Calculated properties

Compound & Space group & Case & Method & Remark & Result \\
\hline
rhombohedral Ti4Pt3 & R-3, rhombohedral & Mn_Ti (site 2 of 3), 1 in 16 & DFT-r2SCAN & doubtful: the cells may be in different spin or electronic states, so their differences needn't come from the stated change & density of states within about 0.4 eV of the Fermi energy 0.781 states/eV per atom \\
rhombohedral Ta2CoAl3 & R-3m, rhombohedral & W_Ta, 1 in 8 & vdW-DF3-opt2 & - & density of states within about 0.4 eV of the Fermi energy 0.719 states/eV per atom \\
CaRuO3 & Cmcm & - & DFT-r2SCAN & doubtful: the cells may be in different spin or electronic states, so their differences needn't come from the stated change & density of states within about 0.4 eV of the Fermi energy 0.641 states/eV per atom \\
trigonal SrCaCu2P2 & P-3m1, trigonal & V_Ca^0, 24-atom cell & DFT-PBEsol & - & density of states within about 0.4 eV of the Fermi energy 0.223 states/eV per atom \\
orthorhombic Ni5ZnAl2 & Cmmm, orthorhombic & V_Zn^0, 32-atom cell & DFT-HSE06 & - & density of states within about 0.4 eV of the Fermi energy 0.306 states/eV per atom \\
monoclinic Ga3B5N4As4 & Cm, monoclinic & Ga_As^0 (site 3 of 4), 32-atom cell & DFT-PBEsol & - & density of states within about 0.4 eV of the Fermi energy 0.152 states/eV per atom \\
trigonal MnPdP & P31m, trigonal & V_P^0 (9-fold site), 27-atom cell & DFT-HSE06 & - & density of states within about 0.4 eV of the Fermi energy 0.325 states/eV per atom; spin polarization P close to the Fermi level 16.39 %; net spin magnetic moment per cell 32.28 μ_B; maximum local spin moment 3.826 μ_B \\
tetragonal Sr2Pt3NiAl4 & P-4m2, tetragonal & V_Al^0 (site 2 of 3), 30-atom cell & DFT-PBEsol & - & density of states within about 0.4 eV of the Fermi energy 0.509 states/eV per atom \\
hexagonal Sc2S & P6_3mc, hexagonal & N_S, 1 in 8 & DFT-HSE06 & doubtful: the cell isn't fully relaxed & density of states within about 0.4 eV of the Fermi energy 0.624 states/eV per atom \\
FeCu2Al4 & I4/mmm & - & DFT-r2SCAN & - & density of states within about 0.4 eV of the Fermi energy 0.456 states/eV per atom \\
trigonal HfTaS2Te2 & P3m1, trigonal & - & TM & - & density of states within about 0.4 eV of the Fermi energy 0.450 states/eV per atom \\
monoclinic Ca3YHf2As6 & C2/m, monoclinic & - & r2SCAN+D3(BJ)+SOC & - & density of states within about 0.4 eV of the Fermi energy 0.270 states/eV per atom \\
monoclinic Fe6Co2PdNi3 & P2/m, monoclinic & Ru_Co, 1 in 4 & DFT (LDA) & - & density of states within about 0.4 eV of the Fermi energy 1.267 states/eV per atom; spin polarization P close to the Fermi level 0.27 %; net spin magnetic moment per cell 35.09 μ_B; maximum local spin moment 2.405 μ_B \\
tetragonal CaNi8 & I4/mmm, tetragonal & - & DFT-r2SCAN & - & density of states within about 0.4 eV of the Fermi energy 1.100 states/eV per atom; spin polarization P close to the Fermi level -73.44 %; maximum local spin moment 0.699 μ_B \\
AlTaC2 & P3m1 & Ge substituting for Al, 1 in 9 & DFT-r2SCAN & - & density of states within about 0.4 eV of the Fermi energy 0.170 states/eV per atom \\
tetragonal Cu3Zn & I4/mmm, tetragonal & - & r2SCAN-L & - & density of states within about 0.4 eV of the Fermi energy 0.282 states/eV per atom \\